{"formula": "ordered Ga0.25Al0.75As", "sg": "R3m, #160", "case": "neutral Vac_As (site 6 of 8), 48-atom supercell, elemental reference states", "xc": "MACE-MPA-0 (machine-learned potential)", "formation enthalpy [eV]": 3.43}
{"formula": "Rh3Cu", "sg": "P-6m2, #187", "case": "neutral Vac_Rh (next to 12 Rh), 36-atom supercell, Cu-rich conditions", "xc": "PET-OMat-S (machine-learned potential)", "formation enthalpy [eV]": 1.49}
{"formula": "Zr4PtAg", "sg": "P4/mmm", "case": "neutral Ag-on-Zr antisite (14-fold site), 24-atom cell, from the pure elements", "xc": "PBEsol", "formation enthalpy [eV]": 0.87}
{"formula": "RhCu", "sg": "I41/amd", "case": "neutral Rh-on-Cu antisite, 32-atom cell, Cu-rich", "xc": "rev-vdW-DF2", "remark": "doubtful: it includes the strain energy of another functional's geometry", "formation enthalpy [eV]": -0.19}